First-principles data

When Al2Ga2BAs5 [R3m] (+0.5% biaxial strain in the (10-10) plane) is calculated with GFN1-xTB (tight binding), the volume is 21.0 Å³ per atom. When intermetallic Cs2AuBi [Cmcm] is calculated with OFR2, the volume is 42.3 Å³ per atom. We ran DFT (r2SCAN) on intermetallic Sc6PtAuIn4 [I4/mmm] and found that its volume is 21.2 Å³ per atom. When GeSi2C3 [Cm] (-1% biaxial strain in the (001) plane) is calculated with GFN1-xTB (tight binding), the volume is 11.8 Å³ per atom. We ran BEEF-vdW on Zr3V2Zn [P4/mmm] (remark: not the ground state; doubtful) and found that its volume is 18.5 Å³ per atom. When Ca4N2ClI [R-3m] is calculated with r2SCAN+D4, the volume is 20.6 Å³ per atom. We ran DFT (r2SCAN) on Ba2MgCd3Ge4 [C222] (+0.5% biaxial strain in the (001) plane) and found that its volume is 25.1 Å³ per atom. When YSc2InN4 (yttrium scandium indium nitride) [P4/mmm] (+2% biaxial strain in the (001) plane) is calculated with DFT (PBEsol), the volume is 12.7 Å³ per atom. When V6PdSb [Pm-3] is calculated with MACE-MPA-0 (machine-learned potential), the volume is 14.4 Å³ per atom. When intermetallic V4CuGa [Cmmm] is calculated with DFT (r2SCAN), the volume is 13.3 Å³ per atom. We ran MACE-MPA-0 (machine-learned potential) on CsRb2Ir3O6 (cesium rubidium iridium oxide) [Cm] and found that its volume is 15.3 Å³ per atom. We ran hybrid DFT (HSE06) on KRbSSe [P3m1] and found that its volume is 35.5 Å³ per atom.